[G0W0 from r2SCAN] Ba3Mo2O9 [R-3c]: offset of the lowest direct bandgap above the fundamental bandgap in one-shot GW before excitonic corrections = 0.04 eV
[r²SCAN] monoclinic strontium antimonide (SrSb2) [No. 12]: bulk modulus B = 35 GPa